## ZrSnPt$_2$S$_8$ (C2/m)
GGA-PBE results
formation energy: -0.6 eV per atom

## Pt$_3$Ni$_4$ (C2/m), nonmagnetic calculation
GGA-PBE results
lattice constant a: 11.36 Å
lattice constant b: 2.694 Å
lattice constant c: 6.387 Å
density: 14.87 g/cm³
mean distance to the nearest neighbour: 2.530 Å

## ordered MoTe$_{0.5}$Se$_{0.5}$ (P3m1)
rev-vdW-DF2 results
formation energy: 0.1 eV per atom

## 4H-SiC, at 6 GPa
GGA-PBE results
calculated band gap: 2.2 eV
observed: SiC (4H, P63mc) at ambient pressure: band gap 3.26 eV (indirect)

## Sr$_2$MgReS$_6$ (Fm-3m), initial space group I4/mmm
GGA-PBE results
formation energy: -1.0 eV per atom

## L21 TaRu$_2$Al
WC results
density of states within about 0.2 eV of the Fermi level: 0.033 states/eV per atom

## cubic perovskite TlGeI$_3$
r2SCAN meta-GGA results
density: 5.527 g/cm³
mean distance to the nearest neighbour: 3.154 Å
lattice constant a: 5.825 Å
mean distance from the Tl site to its 12 nearest neighbours: 4.119 Å

## Sn2HfGeSb4 (Cm, monoclinic)
r2SCAN meta-GGA results
formation energy: 0.2 eV per atom